{"formula": "clean copper (100) surface", "case": "HfCl4 adsorbed, 1.01 nm² cell", "xc": "r²SCAN+rVV10", "d_min(Hf_molecule–Cu_surface) [Å]": 2.42, "d_min(Cl_molecule–Cu_surface) [Å]": 2.42, "Δd_max(Hf–Cl)/d_0 upon adsorption [%]": 7, "Q_Bader(adsorbate) [e]": -0.44}